Calculated properties

tetragonal SrNiGe₂Si (I4mm); r²SCAN; closest Ni–Si contact distance 2.29 Å; closest Ni–Ge contact distance 2.41 Å; closest Sr–Si contact distance 3.18 Å
La2Co2Al2C (C2/m); r²SCAN; Co quadrupolar coupling constant CQ (absolute value) 38.4 MHz; highest Co NQR frequency 7.88 MHz; Vzz(Al) -2.08 ×10²¹ V/m²; electric field gradient asymmetry η at the aluminum nucleus 0.91; Al quadrupolar coupling constant CQ (absolute value) 7.39 MHz; highest Al NQR frequency 1.98 MHz
ZrPdCuAl (P63mc); r²SCAN; resistivity × MFP, worst axis 23.0 ×10⁻¹⁶ Ω m²
tetragonal cesium (I4/mmm); r²SCAN; number of electrons per f.u. not assigned to any atom 0.02
tetragonal titanium ruthenium aluminum boride (Ti₂Ru₅AlB₂) (P4/mbm); r²SCAN; partial DOS of Ti 3d states at EF per eV and Ti atom 0.49; partial DOS of Ru 4d states at EF per eV and Ru atom 0.71; partial DOS of Al 3p states at EF per eV and Al atom 0.15; partial DOS of B 2p states at EF per eV and B atom 0.089
monoclinic rubidium potassium beryllium oxide (Rb₄K₂Be₂O₅) (C2/m); r²SCAN; closest Be–O contact distance 1.57 Å; closest K–O contact distance 2.64 Å; closest Rb–O contact distance 2.75 Å
Cs2Rb2PtO4 (C2/m); r²SCAN; valence-band separation Ev1 − Ev2 within the VBM spin channel 0.20 eV
monoclinic KFe₄HC₁₃O₁₃ (Cc); r2SCAN + spin-orbit coupling; spin-splitting energy ΔE (VB) 3 meV; CB spin splitting 0.00 meV
monoclinic Sr₂IrSn₂ intermetallic (C2/m); r²SCAN; stiffness matrix element C44 28.8 GPa; stiffness matrix element C55 27.0 GPa; stiffness matrix element C66 20.8 GPa; stiffness matrix element C15 0.6 GPa; stiffness matrix element C25 5.6 GPa; stiffness matrix element C35 -2.3 GPa
AgZrO(AsO4) (C2/c); r2SCAN shifted to the HSE06 gap; direct optical absorption onset E_onset at 1 μm⁻¹ 4.52 eV; calculated onset energy in excess of the band gap Eg 0.67 eV; direct optical absorption onset E_onset at 10 μm⁻¹ 5.32 eV; direct-transition absorption coefficient α(589 nm) 0.00 per μm; η_max of an ideal 0.5 μm thick solar cell (direct transitions only) 0.0 %
Rb2KNpF8 (I-4m2); r2SCAN+U; mean Bader atomic volume of rubidium 24.9 Å³; mean Bader atomic volume of potassium 19.8 Å³; mean Bader atomic volume of neptunium 14.2 Å³; mean Bader atomic volume of fluorine 15.6 Å³
Fr2LiSmI6 (Fm-3m); HSE (remark: 4f levels left out); calculated lowest direct bandgap 3.93 eV; calculated Eg (with SOC) 3.68 eV; calculated smallest direct gap including spin–orbit coupling (SOC) 3.68 eV
rhombohedral lanthanum zinc ruthenium oxide (La₂ZnRuO₆) (R3̄); r²SCAN; electron effective mass 2.40 m0
tetragonal CaCu₉Al₄ intermetallic (I4/mcm); r²SCAN; DOS at the Fermi level 0.41 per eV per atom
monoclinic thallium plutonium bromide (Tl₂PuBr₆) (P2₁/c); r2SCAN+U; opposite-spin valence band edge below the VBM 0.14 eV; opposite-spin conduction band edge above the CBM 1.21 eV
tetragonal ScNi₅Al₄ intermetallic (P4/mmm); r²SCAN; formation energy -0.62 eV atom⁻¹
cubic rhodium palladium arsenide (RhPdAs) (F4̄3m); r²SCAN; position of the reflectivity dip 420 nm; R_min at the reflectivity dip 37 %
triclinic silver(II) disulfate (P1̄); r²SCAN; magnetic moment per atom 0.00 μB per atom
CsPb2NiCl8 (P-1); r2SCAN+U+rVV10; magnetization 0.037 T; spin polarization of the density of states at the Fermi level 67 %
tetragonal BaCaMg intermetallic (I4mm); r²SCAN; free-carrier plasma frequency 2.98 eV; Fermi velocity vF (rms) 4.20 ×10⁵ m/s; interconnect figure of merit ρλ 26.0 ×10⁻¹⁶ Ω m²; lowest Drude plasma frequency 2.63 eV; plasma frequency along the direction where it is highest 3.14 eV; resistivity scaling figure of merit ρλ for the best axis 23.1 ×10⁻¹⁶ Ω m²
tetragonal lanthanum nickel tin antimonide (La₂Ni₄SnSb₃) (P4̄m2); r²SCAN; mean Bader atomic volume of lanthanum 22.1 Å³; mean Bader atomic volume of nickel 15.5 Å³; mean Bader atomic volume of tin 21.7 Å³; mean Bader atomic volume of antimony 24.5 Å³
Co5Ni (Cm); r2SCAN + spin-orbit coupling; MAE density 0.40 MJ/m³; MAE 0.027 meV per magnetic atom; magnetocrystalline anisotropy field μ₀H_A 0.57 T; hardness parameter κ 0.40; theoretical maximum energy product 541 kJ/m³; total spin magnetisation (μ₀M_spin) 1.76 T
tetragonal CeHfGe₂O₈ (I4̄m2); HSE; calculated electronic band gap 3.81 eV
SrFe(SeO4)2 (P-1); r2SCAN+U; me* (DOS) 0.31 m0; effective density of states for electrons at T = 300 K 4.4e+18 cm^-3; CB1–CB2 separation within the CBM spin channel 1.31 eV; spin splitting between the conduction band edges 0.15 eV; mh* 20 m0; density of states effective mass of holes 13 m0
cubic K₄Ca(CN₂)₃ (Im3̄m); HSE; calculated electronic band gap 4.92 eV
triclinic C₄₉H₂₆ (P1); HSE; calculated electronic band gap 2.04 eV
trigonal thallium zinc manganese fluoride (Tl₃ZnMn₂F₉) (P3̄m1); HSE; calculated electronic band gap 4.54 eV
C12H12BiI3N2 (P-1); r2SCAN shifted to the HSE06 gap + spin-orbit coupling; static index of refraction (electronic only) 2.03; clamped-ion dielectric permittivity ε(∞) 4.11; refractive index at 589 nm 2.18; long-wavelength birefringence 0.230; refractive-index anisotropy at 589 nm 0.339; Abbe coefficient 6.6
Ba2Au4AlSn3 (P-4m2); r²SCAN; ε′(633 nm) -2.2; absorptive part ε2 of the complex permittivity for 633 nm light 17
orthorhombic Y₂RhPdGa₄ intermetallic (Amm2); r²SCAN; shortest Ga–Ga bond length 2.56 Å; closest Rh–Ga contact distance 2.61 Å; closest Pd–Ga contact distance 2.63 Å; closest Y–Rh contact distance 2.90 Å; closest Y–Pd contact distance 2.91 Å
NaLiPuBr6 (P-31c); r2SCAN+rVV10; Pu spin moment magnitude (with SOC) 3.82 μ_B; total spin mag. moment incl. SO coupling 3.86 μB per formula unit
tetragonal tantalum gallium germanide (Ta₅GaGe₂) (I4/mcm); r²SCAN; bare intraband plasma frequency ħω_p 2.51 eV; lowest principal unscreened plasma frequency 2.46 eV; lowest plasmon excitation energy 20.39 eV; opaque-surface solar absorptance α_sol 45 %; VLT (10 nm film) 24 %; hyperbolic bandwidth 0.00 eV